We ran PBEsol on Hg3Cd3S5Te in Cm and found that its a-axis lattice constant is 7.289 Å, its unit-cell parameter b is 12.63 Å and its lattice parameter c is 6.879 Å.
When BiHgRbBr6 in P312 is calculated with r2SCAN, the a-axis lattice constant is 7.377 Å, the lattice parameter c is 7.500 Å, the mass density is 4.578 g cm⁻³, the ⟨d_NN⟩ is 2.908 Å and the separation of the closest pair of atoms is 2.833 Å.
When MnGe2Cl6 in C2/m is calculated with rev-vdW-DF2, the a-axis lattice constant is 13.55 Å, the unit-cell parameter b is 3.794 Å and the lattice parameter c is 8.182 Å.
We ran r2SCAN on antimony at the arsenic position (site 3 of 4) in Ga5InN2As4 in Pm (1 in 8) and found that its a-axis lattice constant is 6.644 Å, its unit-cell parameter b is 3.796 Å, its lattice parameter c is 9.374 Å, its doped-site bond distance d_avg, averaged over the 4 nearest neighbours is 2.578 Å and its relative change in mean atomic volume is 2.252 %.
When W substituting for Zr in ZrAuIn in P63mc (1 in 12) is calculated with r2SCAN, the a-axis lattice constant is 4.609 Å, the lattice parameter c is 6.755 Å, the doped-site bond distance d_avg, averaged over the 14 nearest neighbours is 3.157 Å and the relative change in mean atomic volume is -1.709 %.
When AlIn3As2Sb2 in R3m is calculated with r2SCAN, the a-axis lattice constant is 4.403 Å and the lattice parameter c is 43.34 Å.
We ran r2SCAN on MoTa3 in I4/mmm and found that its a-axis lattice constant is 4.616 Å, its lattice parameter c is 13.01 Å, its mass density is 15.31 g cm⁻³, its ⟨d_NN⟩ is 2.804 Å and its separation of the closest pair of atoms is 2.801 Å.
We ran r2SCAN on Li substituting for Ag (next to 3 In and 6 Sr) in SrAgIn in P31m (1 in 9) and found that its a-axis lattice constant is 7.919 Å, its lattice parameter c is 4.534 Å, its doped-site bond distance d_avg, averaged over the 9 nearest neighbours is 3.256 Å and its relative change in mean atomic volume is 0.773 %.
When bismuth at the samarium position in TlSmS2 in R-3m (1 in 7) is calculated with PBEsol, the a-axis lattice constant is 4.088 Å, the lattice parameter c is 21.55 Å, the doped-site bond distance d_avg, averaged over the 6 nearest neighbours is 2.814 Å and the relative change in mean atomic volume is 0.170 %.
We ran r2SCAN on ZnPdLa2O6 in R-3 and found that its a-axis lattice constant is 5.678 Å and its lattice parameter c is 13.31 Å.
When tantalum at the hafnium position in HfK2TeO6 in Fm-3m (1 in 4) is calculated with r2SCAN, the a-axis lattice constant is 8.026 Å, the doped-site bond distance d_avg, averaged over the 6 nearest neighbours is 1.997 Å and the relative change in mean atomic volume is 0.695 %.
We ran r2SCAN on aluminum at the beryllium position (next to 10 Be, 1 Ni and 3 Zn) in ZnNiBe6 in R-3m (1 in 24) and found that its a-axis lattice constant is 3.704 Å, its lattice parameter c is 18.45 Å, its doped-site bond distance d_avg, averaged over the 14 nearest neighbours is 2.513 Å and its relative change in mean atomic volume is 2.989 %.
When hafnium at the scandium position in InCoIrSc in F-43m (1 in 8) is calculated with PBEsol, the a-axis lattice constant is 6.281 Å, the doped-site bond distance d_avg, averaged over the 8 nearest neighbours is 2.704 Å and the relative change in mean atomic volume is 0.317 %.
When mercury at the gallium position in SnGaCuSe4 in I-4 (1 in 5) is calculated with r2SCAN, the a-axis lattice constant is 5.633 Å, the lattice parameter c is 11.24 Å, the doped-site bond distance d_avg, averaged over the 4 nearest neighbours is 2.657 Å and the relative change in mean atomic volume is 1.242 %.
We ran r2SCAN on GeSi3C3Sn in P1 and found that its a-axis lattice constant is 3.315 Å, its unit-cell parameter b is 5.948 Å and its lattice parameter c is 11.73 Å.
We ran r2SCAN on Pt3W in P6_3/mmc and found that its a-axis lattice constant is 5.526 Å, its lattice parameter c is 4.621 Å, its mass density is 20.90 g cm⁻³, its ⟨d_NN⟩ is 2.700 Å and its separation of the closest pair of atoms is 2.679 Å.
We ran PBEsol on oxygen at the fluorine position (site 1 of 3) in YCs3F6 in P-1 (1 in 18) and found that its a-axis lattice constant is 6.883 Å, its unit-cell parameter b is 6.741 Å, its lattice parameter c is 6.994 Å, its mean shortest interatomic distance from the doping site is 2.262 Å and its relative change in mean atomic volume is 0.379 %.
We ran PBEsol on indium at the silicon position in Fe3Si in Fm-3m (25% In) and found that its a-axis lattice constant is 5.633 Å, its doped-site bond distance d_avg, averaged over the 8 nearest neighbours is 2.536 Å and its relative change in mean atomic volume is 5.732 %.
When Zn4S3Te in Cm is calculated with PBEsol, the a-axis lattice constant is 6.772 Å, the unit-cell parameter b is 3.913 Å, the lattice parameter c is 13.00 Å, the mass density is 4.753 g cm⁻³, the ⟨d_NN⟩ is 2.348 Å and the mean Te–neighbor distance (4 nearest neighbors) is 2.545 Å.
When calcium at the barium position (6-fold site) in palmierite-type V2Ba3O8 (8.33% Ca) is calculated with HSE06, the a-axis lattice constant is 5.797 Å, the lattice parameter c is 21.04 Å, the doped-site bond distance d_avg, averaged over the 6 nearest neighbours is 2.520 Å and the relative change in mean atomic volume is -1.332 %.
We ran r2SCAN on oxygen at the fluorine position in ZrFeF6 in Fm-3m (4.17% O) and found that its a-axis lattice constant is 8.086 Å, its doped-site bond distance d_avg, averaged over the 2 nearest neighbours is 1.890 Å and its relative change in mean atomic volume is -0.849 %.
When CoTeBr in C2/m is calculated with rVV10, the a-axis lattice constant is 13.24 Å, the unit-cell parameter b is 3.674 Å, the lattice parameter c is 6.589 Å, the mass density is 6.215 g cm⁻³, the ⟨d_NN⟩ is 2.538 Å and the mean Co–neighbor distance (6 nearest neighbors) is 2.550 Å.
We ran PBEsol on In2AuSrGe in I4mm and found that its a-axis lattice constant is 4.517 Å and its lattice parameter c is 11.80 Å.
When Zr2Ge in I4/mcm is calculated with r2SCAN, the a-axis lattice constant is 6.667 Å, the lattice parameter c is 5.405 Å, the mass density is 7.051 g cm⁻³, the ⟨d_NN⟩ is 2.806 Å and the mean Zr–neighbor distance (15 nearest neighbors) is 3.248 Å.
We ran r²SCAN+rVV10 on Lu substituting for Pb in α-PbO in P4/nmm (1 in 16) and found that its a-axis lattice constant is 3.985 Å, its lattice parameter c is 4.969 Å, its doped-site bond distance d_avg, averaged over the 4 nearest neighbours is 2.145 Å and its relative change in mean atomic volume is -0.490 %.
When Te substituting for Sb (site 1 of 3) in In8P5Sb3 in P1 (1 in 6) is calculated with r2SCAN, the a-axis lattice constant is 4.369 Å, the unit-cell parameter b is 7.578 Å, the lattice parameter c is 14.43 Å, the doped-site bond distance d_avg, averaged over the 4 nearest neighbours is 2.896 Å and the relative change in mean atomic volume is 1.040 %.
We ran PBEsol on cesium at the barium position in Mn2BaGe2 in I4/mmm (1 in 5) and found that its a-axis lattice constant is 4.022 Å, its lattice parameter c is 12.84 Å, its doped-site bond distance d_avg, averaged over the 8 nearest neighbours is 3.450 Å and its relative change in mean atomic volume is 3.025 %.
We ran r2SCAN on P substituting for Sn (site 2 of 4) in Sn2GeSi2 in P1 (1 in 12) and found that its a-axis lattice constant is 4.169 Å, its unit-cell parameter b is 5.911 Å, its lattice parameter c is 11.00 Å, its doped-site bond distance d_avg, averaged over the 4 nearest neighbours is 2.521 Å and its relative change in mean atomic volume is -1.452 %.
When sulfur at the selenium position in famatinite-type Cu3AsSe4 (1 in 16) is calculated with r2SCAN, the a-axis lattice constant is 5.545 Å, the lattice parameter c is 11.03 Å, the doped-site bond distance d_avg, averaged over the 4 nearest neighbours is 2.279 Å and the relative change in mean atomic volume is -0.992 %.
We ran r2SCAN on tantalum at the tellurium position in a sheet of TeSe2 (1 in 16) and found that its a-axis lattice constant is 3.968 Å, its z_max − z_min of the atomic positions is 3.319 Å, its doped-site bond distance d_avg, averaged over the 6 nearest neighbours is 2.594 Å and its relative variation of the area per atom is 0.612 %.
When Co substituting for Pt in Pt4Cu3Al in C2/m (1 in 16) is calculated with r2SCAN, the a-axis lattice constant is 5.590 Å, the unit-cell parameter b is 5.585 Å, the lattice parameter c is 7.468 Å, the doped-site bond distance d_avg, averaged over the 12 nearest neighbours is 2.656 Å and the relative change in mean atomic volume is -0.528 %.
We ran r2SCAN on ZrHfCSb in P-3m1 and found that its a-axis lattice constant is 3.440 Å, its lattice parameter c is 13.80 Å, its mass density is 9.470 g cm⁻³, its ⟨d_NN⟩ is 2.488 Å and its separation of the closest pair of atoms is 2.316 Å.